DFT results

r²SCAN+rVV10 with HSE06 band edges run on NaBr·2H₂O [P2₁/c], bromine self-interstitial, defect formation energy minimized over growth conditions finished: formation energy with the Fermi level at midgap = 1.60 eV